1. V$_{6}$MnFe in P4/mmm, tetragonal: r2SCAN Im ε$_{inter}$ at ħω = 3 eV 22, Im ε$_{inter}$ at ħω = 5 eV 9.3
2. SrAg$_{2}$TiF$_{8}$ in P2/m, monoclinic: r2SCAN dE_g/dP -102 meV/GPa, calculated dE_g/d ln V 3.80 eV, calculated dE_g^dir/d ln V 3.39 eV, B 37.3 GPa
3. alpha-CsPbI3 in Pm-3m: r2SCAN+rVV10 electron occupation of the 5p subshell per cesium atom 6.0, occupied Cs 5p band centre relative to the VBM -8.61 eV, electron occupation of the 6s subshell per lead atom 1.9, occupied Pb 6s band centre relative to the VBM -7.52 eV, electron occupation of the 6p subshell per lead atom 1.7, electron occupation of the 5p subshell per iodine atom 5.4
4. Mg$_{5}$Au$_{4}$Ga in P4/mmm, tetragonal: r2SCAN Bader volume averaged over Mg sites 5.8 Å³, Bader volume averaged over Au sites 29.9 Å³, Bader volume averaged over Ga sites 28.5 Å³